{"compound": "rock-salt InAs", "space_group": "Fm-3m, cubic", "system": "-3% uniaxial strain along [110]", "method": "GFN1-xTB (tight binding)", "energy relative to the unstrained cell [meV/atom]": -1.279, "uniaxial stress, positive in tension [GPa]": 0.354}
{"compound": "SiGeO4", "space_group": "P1", "system": "+0.5% biaxial strain in the (100) plane", "method": "MACE-MPA-0 (machine-learned potential)", "energy relative to the unstrained cell [meV/atom]": 0.178, "mean in-plane stress, positive in tension [GPa]": 0.395}
{"compound": "sodium bismuth tantalum oxide (NaBi2TaO6)", "space_group": "R3, rhombohedral", "system": "-3% biaxial strain in the (10-10) plane", "method": "r2SCAN meta-GGA", "energy relative to the unstrained cell [meV/atom]": 6.229, "mean in-plane stress, positive in tension [GPa]": -2.464}
{"compound": "potassium thallium lead chloride (KTlPb2Cl6)", "space_group": "R3, rhombohedral", "system": "+3% biaxial strain in the (10-10) plane, other dimensions held", "method": "r2SCAN meta-GGA", "energy relative to the unstrained cell [meV/atom]": 7.549, "mean in-plane stress, positive in tension [GPa]": 1.085}
{"compound": "ordered MgSiP0.5Sb0.5As", "space_group": "C2, monoclinic", "system": "-3% biaxial strain in the (001) plane", "method": "DFT-LDA", "energy relative to the unstrained cell [meV/atom]": 13.80, "mean in-plane stress, positive in tension [GPa]": -3.107}
{"compound": "scheelite ZrGeO4", "system": "+3% biaxial strain in the (001) plane", "method": "rigid-ion Morse (force field)", "energy relative to the unstrained cell [meV/atom]": 32.45, "mean in-plane stress, positive in tension [GPa]": 15.34}
{"compound": "chalcopyrite ZnGeSb2", "space_group": "I-42d, tetragonal", "system": "-3% biaxial strain in the (001) plane", "method": "PET-OMAD-S (machine-learned potential)", "energy relative to the unstrained cell [meV/atom]": 11.25, "mean in-plane stress, positive in tension [GPa]": -2.205}
{"compound": "ordered Sn0.25Ge0.75Se0.25Te0.75", "space_group": "Pm, monoclinic", "system": "-1.5% biaxial strain in the (001) plane, other dimensions held", "method": "rVV10", "energy relative to the unstrained cell [meV/atom]": 3.175, "mean in-plane stress, positive in tension [GPa]": -1.171}
{"compound": "ordered Si0.5Ge0.125Sn0.375", "space_group": "P2, monoclinic", "system": "+2.4% uniaxial strain along [001]", "method": "HSE06 hybrid DFT", "energy relative to the unstrained cell [meV/atom]": 4.057, "uniaxial stress, positive in tension [GPa]": 2.160}
{"compound": "Al3BP3As", "space_group": "Pmm2, orthorhombic", "system": "-1% biaxial strain in the (001) plane", "method": "PET-OMat-S (machine-learned potential)", "energy relative to the unstrained cell [meV/atom]": 1.821, "mean in-plane stress, positive in tension [GPa]": -1.567}
{"compound": "ordered In0.25Al0.75As", "space_group": "P-43m, cubic", "system": "-0.8% uniaxial strain along [001]", "method": "PET-MAD-S 1.6 (machine-learned potential)", "energy relative to the unstrained cell [meV/atom]": 0.234, "uniaxial stress, positive in tension [GPa]": -0.442}
{"compound": "fluorite CdF2", "space_group": "Fm-3m, cubic", "system": "-2.25% uniaxial strain along [111]", "method": "rev-vdW-DF2", "energy relative to the unstrained cell [meV/atom]": 1.595, "uniaxial stress, positive in tension [GPa]": -1.390}
{"compound": "PbGe8Si3", "space_group": "P3m1, trigonal", "system": "+2.25% shear strain between [1-100] and [11-20]", "method": "SOGGA", "energy relative to the unstrained cell [meV/atom]": 1.121, "shear stress [GPa]": 0.778}
{"compound": "ordered TiPtGe0.5Si0.5", "space_group": "P-4m2, tetragonal", "system": "+2.4% biaxial strain in the (001) plane, other dimensions held", "method": "DFT (PBEsol)", "energy relative to the unstrained cell [meV/atom]": 20.60, "mean in-plane stress, positive in tension [GPa]": 8.109}
{"compound": "ordered Mg0.5Cd0.5Se", "space_group": "P-4m2, tetragonal", "system": "-2.4% biaxial strain in the (001) plane", "method": "DFT-LDA", "energy relative to the unstrained cell [meV/atom]": 4.458, "mean in-plane stress, positive in tension [GPa]": -1.133}
{"compound": "Al3B3As4Sb2", "space_group": "P3m1, trigonal", "system": "+0.75% biaxial strain in the (0001) plane", "method": "r2SCAN+SOC", "energy relative to the unstrained cell [meV/atom]": 1.249, "mean in-plane stress, positive in tension [GPa]": 1.313}